Computed values

CH₂CHCCH(ads) on Al₃Ta(110) with Al termination; rev-vdW-DF2; zero-point energy change on adsorption: 0.02 eV; net Bader charge on the adsorbate: -2.81 e; work function change on adsorption (one adsorbate per 1.4 nm²): 0.17 eV; highest harmonic wavenumber of the adsorbate: 2955 cm-1
HCl adsorbed on Al/Rh-terminated RhAl(110); rev-vdW-DF2 (remark: some starts fell apart, so it may be short-lived); zero-point energy change on adsorption: 0 eV; net Bader charge on the adsorbate: -0.11 e; work function change on adsorption (one adsorbate per 1.01 nm²): 0.45 eV; highest harmonic wavenumber of the adsorbate: 2240 cm-1
N₂H₄/Rh(111) adsorption system; rev-vdW-DF2; zero-point energy change on adsorption: 0.08 eV; net Bader charge on the adsorbate: 0.26 e; work function change on adsorption (one adsorbate per 1.01 nm²): -1.51 eV; highest harmonic wavenumber of the adsorbate: 3384 cm-1
Al(CH₃)₃/Mo(111) adsorption system; rev-vdW-DF2 (remark: some starts fell apart, so it may be short-lived); zero-point energy change on adsorption: 0 eV; net Bader charge on the adsorbate: -0.21 e; work function change on adsorption (one adsorbate per 1.2 nm²): -0.55 eV; highest harmonic wavenumber of the adsorbate: 2977 cm-1
Al(C2H5)2(acac) adsorbed on Al-terminated θ-CuAl2(001), acac: acetylacetonate; rev-vdW-DF2; zero-point energy change on adsorption: -0.02 eV; net Bader charge on the adsorbate: -1.71 e; work function change on adsorption (one adsorbate per 1.83 nm²): -0.17 eV; highest harmonic wavenumber of the adsorbate: 3057 cm-1
AlH2(iPr-amd) adsorbed on Co(0001), iPr-amd: N,N'-diisopropylacetamidinate; rev-vdW-DF2; zero-point energy change on adsorption: -0.01 eV; net Bader charge on the adsorbate: 0.43 e; work function change on adsorption (one adsorbate per 1.33 nm²): -1.45 eV; highest harmonic wavenumber of the adsorbate: 3149 cm-1
SiI₃N(C(CH₃)(NCH(CH₃)₂))(CH(CH₃)₂) adsorbed on the Si-terminated CoSi₂(111) surface; rev-vdW-DF2 (remark: a lower, chelated state may have been missed); zero-point energy change on adsorption: -0.03 eV; net Bader charge on the adsorbate: 0.03 e; work function change on adsorption (one adsorbate per 1.49 nm²): -0.38 eV; highest harmonic wavenumber of the adsorbate: 3056 cm-1
SiCl₂F₂(ads) on NbSi₂(101̄2) with Si termination; rev-vdW-DF2; zero-point energy change on adsorption: 0.02 eV; net Bader charge on the adsorbate: -0.05 e; work function change on adsorption (one adsorbate per 1.53 nm²): 0.03 eV; highest harmonic wavenumber of the adsorbate: 942 cm-1
CH₃NHCHCH₂/Ni(111) adsorption system; rev-vdW-DF2; zero-point energy change on adsorption: 0.04 eV; net Bader charge on the adsorbate: -0.02 e; work function change on adsorption (one adsorbate per 0.85 nm²): -1.41 eV; highest harmonic wavenumber of the adsorbate: 3315 cm-1
MoF₅(ads) on Mo₅Si₃(110) with Si termination; rev-vdW-DF2 (remark: some starts fell apart, so it may be short-lived); zero-point energy change on adsorption: 0.04 eV; net Bader charge on the adsorbate: -1.81 e; work function change on adsorption (one adsorbate per 1.01 nm²): 0.30 eV; highest harmonic wavenumber of the adsorbate: 636 cm-1
cyclic CH₂CH₂CH₂CH₂CH₂CH₂ adsorbed on the Si-terminated (101̄1) surface of hexagonal MoSi₂; rev-vdW-DF2; zero-point energy change on adsorption: 0 eV; net Bader charge on the adsorbate: -0.05 e; work function change on adsorption (one adsorbate per 1.07 nm²): -0.15 eV; highest harmonic wavenumber of the adsorbate: 2958 cm-1
Al/Sc-terminated Al₃Sc(111) with adsorbed CH₃OH; rev-vdW-DF2; zero-point energy change on adsorption: 0.04 eV; net Bader charge on the adsorbate: -0.05 e; work function change on adsorption (one adsorbate per 1.16 nm²): -0.67 eV; highest harmonic wavenumber of the adsorbate: 3567 cm-1